We ran HSE06 on P on Si's site with added H near the interface of SiO2 on Si(001) (3.7 Å into the Si from interface 1) (remark: one site in one model; its depth differs with its charge; not checked against measurements) and found that its energy required to remove H as a free atom with E<sub>F</sub> at the top of the Si valence band is 1.21 eV.
We ran HISS on near-interface P_C–H complex in the SiO<sub>2</sub>/4H-SiC(11-20) system (depth 2.1 Å in 4H-SiC, interface 1) (remark: one site in one model; includes a wider rearrangement of the stack; not checked against measurements) and found that its energy gained on binding a free H atom with the Fermi level at the top of the 4H-SiC valence band is 3.55 eV.
We ran HSE06 on missing O atom with H added, near the boundary of amorphous Al<sub>2</sub>O<sub>3</sub> on amorphous SiO<sub>2</sub> (0.5 angstroms inside the SiO<sub>2</sub> (amorphous) from interface 1) (remark: one site in one model; includes a wider rearrangement of the stack; the passivant doesn't stay bonded at the defect; an unsure charge correction; its depth differs with its charge; not checked against measurements) and found that its H binding energy with E<sub>F</sub> at the valence band edge of a-Al<sub>2</sub>O<sub>3</sub> (free-atom reference, positive = bound) is 5.10 eV.
We ran HISS on a near-interface V_Ga-H defect in an Al<sub>2</sub>O<sub>3</sub>/As-terminated In<sub>0.5</sub>Ga<sub>0.5</sub>As(001) stack (depth 5.4 Å in the In<sub>0.5</sub>Ga<sub>0.5</sub>As, upper As-terminated (001) face against Al<sub>2</sub>O<sub>3</sub>, interface 1) (remark: one site in one model; the defect moves or rebonds away from this site; not checked against measurements) and found that its H binding energy E<sub>b</sub> (free-atom reference, positive if bound, E<sub>F</sub> at In<sub>0.5</sub>Ga<sub>0.5</sub>As midgap) is 2.17 eV.
When Sn on Ga's site with added H near the interface of amorphous HfO2 on amorphous InGaZnO4 (2.4 Å into the amorphous InGaZnO4 from interface 2) is calculated with r2SCAN (remark: one site in one model; not checked against measurements), the H binding energy with E<sub>F</sub> at the valence band edge of a-InGaZnO<sub>4</sub> (free-atom reference, positive = bound) is 4.53 eV, the detachment energy of hydrogen as a free atom when the Fermi level lies at midgap of amorphous InGaZnO<sub>4</sub> is 3.77 eV and the hydrogen binding energy (positive when bound, relative to the free atom) for E<sub>F</sub> at the bottom of the conduction band of amorphous InGaZnO<sub>4</sub> is 3.02 eV.
When B on Si's site with added H near the interface of Si4O5N2 on Si(001) (3.5 Å into the Si from interface 1) is calculated with HSE06 (remark: one site in one model; not checked against measurements), the H binding energy at fixed charge state q = -1 (free-atom reference, positive = bound) is 1.21 eV, the energy required to remove H as a free atom with E<sub>F</sub> at the top of the Si valence band is 2.62 eV, the H binding energy with respect to the isolated atom, Fermi energy at the centre of the Si band gap (positive if binding is favourable) is 2.06 eV and the binding energy E<sub>b</sub> with respect to a free H atom (E<sub>F</sub> at the Si CBM, E<sub>b</sub> > 0 if bound) is 1.50 eV.
When P on Si's site with added H near the interface of HfO2/SiO2 on Si(001) (in the silicon, 3.1 Å away from interface 1 with SiO<sub>2</sub>, top (001) face) is calculated with HISS (remark: one site in one model; not checked against measurements), the H binding energy at fixed charge state q = +1 (free-atom reference, positive = bound) is 0.81 eV.
We ran r2SCAN on a Ga-site vacancy with H added, near the interface of Al<sub>2</sub>SiO<sub>5</sub> on GaN(0001) (3.5 Å from the Al<sub>2</sub>SiO<sub>5</sub>/Ga-face GaN(0001) interface (interface 1), on the GaN side) (remark: one site in one model; the defect moves or rebonds away from this site; includes a wider rearrangement of the stack; not checked against measurements) and found that its H binding energy at fixed charge state q = +2 (free-atom reference, positive = bound) is 3.82 eV and its H binding energy E<sub>b</sub> (free-atom reference, positive if bound, E<sub>F</sub> at GaN midgap) is 4.47 eV.
When the oxygen-vacancy–hydrogen complex near the interface of amorphous-SiO<sub>2</sub>-capped monolayer MoS<sub>2</sub> (1.8 angstroms inside the SiO<sub>2</sub> (amorphous) from interface 1) is calculated with HSE06+D3(BJ) (remark: one site in one model; not checked against measurements), the binding energy (positive if bound) relative to a free H atom, Fermi level at mid-gap of monolayer MoS<sub>2</sub> is 2.68 eV.
When an O vacancy plus H close to the interface between orthorhombic-phase Hf<sub>0.5</sub>Zr<sub>0.5</sub>O<sub>2</sub>(100) and amorphous SiO<sub>2</sub> (0.3 Å from interface 2, on the orthorhombic Hf<sub>0.5</sub>Zr<sub>0.5</sub>O<sub>2</sub> side) is calculated with r2SCAN (remark: one site in one model; the defect moves or rebonds away from this site; the passivant doesn't stay bonded at the defect; includes a wider rearrangement of the stack; its depth differs with its charge; not checked against measurements), the H binding energy at fixed charge state q = +1 (free-atom reference, positive = bound) is 3.70 eV and the binding energy (positive if bound) relative to a free H atom (Fermi level at mid-gap of orthorhombic Hf0.5Zr0.5O2) is 2.27 eV.
When Si on Ga's site with added H near the interface of Si3N4 on the polar faces of GaN (0.8 Å from the Si<sub>3</sub>N<sub>4</sub>/Ga-face GaN(0001) interface (interface 1), on the GaN side) is calculated with HSE06 (remark: one site in one model; not checked against measurements), the H binding energy at fixed charge state q = +1 (free-atom reference, positive = bound) is 0.84 eV, the H binding energy at fixed charge state q = 0 (free-atom reference, positive = bound) is 2.94 eV and the energy cost of removing the bound H as a free atom with E<sub>F</sub> at the conduction band edge of GaN is 2.53 eV.
We ran HISS on an N vacancy with added H near the interface of Si<sub>3</sub>N<sub>4</sub> on the polar faces of Al<sub>0.25</sub>Ga<sub>0.75</sub>N (interface 2, Al<sub>0.25</sub>Ga<sub>0.75</sub>N (000-1) (N face)/amorphous Si<sub>3</sub>N<sub>4</sub>, d = 1.4 Å into the Si<sub>3</sub>N<sub>4</sub>) (remark: one site in one model; not checked against measurements) and found that its H binding energy at fixed charge state q = +1 (free-atom reference, positive = bound) is 0.80 eV, its H binding energy at fixed charge state q = 0 (free-atom reference, positive = bound) is 3.75 eV and its energy cost of removing the bound H as a free atom with E<sub>F</sub> at the conduction band edge of Al<sub>0.25</sub>Ga<sub>0.75</sub>N is 1.97 eV.
We ran r2SCAN on F on N's site with added H near the interface of Al2O3 on GaN(0001) (0.4 Å from the Al<sub>2</sub>O<sub>3</sub>/Ga-face GaN(0001) interface (interface 1), on the GaN side) (remark: one site in one model; includes a wider rearrangement of the stack; not checked against measurements) and found that its H binding energy at fixed charge state q = 0 (free-atom reference, positive = bound) is 1.35 eV, its H binding energy at fixed charge state q = -1 (free-atom reference, positive = bound) is 2.34 eV and its energy cost of removing the bound H as a free atom with E<sub>F</sub> at the conduction band edge of GaN is 1.85 eV.
When a vacant Si site with added H near the interface between amorphous SiO<sub>2</sub> and the amorphous InGaZnO<sub>4</sub> beneath it (1.8 angstroms inside the SiO<sub>2</sub> (amorphous) from interface 1) is calculated with HSE06 (remark: one site in one model; includes a wider rearrangement of the stack; the passivant doesn't stay bonded at the defect; its depth differs with its charge; not checked against measurements), the H binding energy with E<sub>F</sub> at the valence band edge of a-InGaZnO<sub>4</sub> (free-atom reference, positive = bound) is 4.87 eV.
We ran r2SCAN on an O vacancy with added H near the interface of amorphous SiO2 on β-Ga2O3(-201) (1.0 Å into the β-Ga2O3 from interface 1) (remark: one site in one model; the passivant doesn't stay bonded at the defect; an unsure charge correction; its depth differs with its charge; not checked against measurements) and found that its binding energy (positive if bound) relative to a free H atom (Fermi level at the VBM of β-Ga2O3) is 4.64 eV and its binding energy (positive if bound) relative to a free H atom (Fermi level at mid-gap of β-Ga2O3) is 3.12 eV.
When P on Si's site with added H near the interface of HfO2 on Si(001) (3.1 Å into the Si from interface 1, the upper (001) face of Si against HfO2) is calculated with HISS (remark: one site in one model; its depth differs with its charge; not checked against measurements), the H binding energy at fixed charge state q = +1 (free-atom reference, positive = bound) is 0.97 eV, the H binding energy at fixed charge state q = 0 (free-atom reference, positive = bound) is 2.11 eV, the energy required to remove H as a free atom with E<sub>F</sub> at the top of the Si valence band is 3.54 eV, the H binding energy with respect to the isolated atom, Fermi energy at the centre of the Si band gap (positive if binding is favourable) is 2.84 eV and the binding energy E<sub>b</sub> with respect to a free H atom (E<sub>F</sub> at the Si CBM, E<sub>b</sub> > 0 if bound) is 2.13 eV.
When a Ga dangling bond (backed by three N) with added H near the interface of SiO2 on the polar faces of GaN (0.6 Å into the GaN from interface 1, the Ga face, (0001), of GaN against SiO2) is calculated with r2SCAN (remark: one site in one model; a lower structure may be missing; a form with H as a separate proton is probably lower; not checked against measurements), the H binding energy at fixed charge state q = 0 (free-atom reference, positive = bound) is 3.34 eV and the binding energy relative to an isolated H atom (positive if bound) with the Fermi level at the valence band maximum of GaN is 1.10 eV.
When an O vacancy with added H near the interface of amorphous HfO2 on amorphous SiO2 (2.0 Å into the amorphous HfO2 from interface 1) is calculated with HSE06 (remark: one site in one model; the defect moves or rebonds away from this site; a lower structure may be missing; not checked against measurements), the detachment energy of hydrogen as a free atom when the Fermi level lies at midgap of amorphous HfO<sub>2</sub> is 2.21 eV.